rev-vdW-DF2 predicts that an ordered monolayer of the sulfonic acid C4H10O3S (R-SO3H → RSO3* + H*, R = butyl, H* on a surface anion) on clean (100) facet of MgO (4.55 molecules/nm², 2 per cell) (remark: this kind of calculation missed its lab check; such changes were mostly too negative) has a change in work function on coating (the step in the vacuum level, with no band bending) of 1.32 eV. HISS predicts that the Si vacancy neighboring P replacing Si (V$_{\mathrm{Si}}$–P$_{\mathrm{Si}}$) in 4H-silicon carbide [P6$_3$mc] (hexagonal and quasi-cubic Si sites, net spin 3 μB at charge 0 and 2 μB at charge -1, metastable configuration at charge -1) (remark: the spin is unsure; such values missed their lab check) has a vertical emission energy if radiative (electron capture at charge 0) of 1.12 eV, a vertical photoionization energy (electron release from charge -1) of 1.88 eV, a vertical emission energy if radiative (hole capture at charge -1) of 1.80 eV and a vertical photoionization energy (hole release from charge 0) of 2.56 eV.